Within r²SCAN, Ge3NiSc (#65) is found to have a bulk resistivity times mean free path along the axis where the product is largest of 53.0 ×10⁻¹⁶ Ω m². InIr3La6 (#11) was studied in r²SCAN, where its bulk resistivity times mean free path along the axis where the product is largest equals 63.3 ×10⁻¹⁶ Ω m². Nb14MoAl (P4/mmm) was studied in r²SCAN, where its bulk resistivity times mean free path along the axis where the product is largest equals 7.56 ×10⁻¹⁶ Ω m². Within r²SCAN, Ga4Mg3Pt4 (#71) is found to have a bulk resistivity times mean free path along the axis where the product is largest of 16.5 ×10⁻¹⁶ Ω m². Ru2ScTa (#51) was studied in r²SCAN, where its bulk resistivity times mean free path along the axis where the product is largest equals 28.4 ×10⁻¹⁶ Ω m². Ba10Bi4O3 (#139) was studied in r²SCAN+rVV10, where its bulk resistivity times mean free path along the axis where the product is largest equals 194 ×10⁻¹⁶ Ω m². ordered Mg0.5Zn0.5Pt (#65) was studied in r²SCAN, where its bulk resistivity times mean free path along the axis where the product is largest equals 14.4 ×10⁻¹⁶ Ω m². O6Pb2PtSr (#14) was studied in r²SCAN, where its bulk resistivity times mean free path along the axis where the product is largest equals 123 ×10⁻¹⁶ Ω m². Within r²SCAN, ordered AuIn0.5Ga1.5 (#2) is found to have a bulk resistivity times mean free path along the axis where the product is largest of 23.0 ×10⁻¹⁶ Ω m². HoSiTi (#129) was studied in r²SCAN, where its bulk resistivity times mean free path along the axis where the product is largest equals 59.2 ×10⁻¹⁶ Ω m² and its transport spin polarization Pt equals -8 %. Within r²SCAN, Zr2PdN (Cmcm) is found to have a bulk resistivity times mean free path along the axis where the product is largest of 12.9 ×10⁻¹⁶ Ω m². Within r²SCAN, Ca5In2 (#166) is found to have a bulk resistivity times mean free path along the axis where the product is largest of 262 ×10⁻¹⁶ Ω m².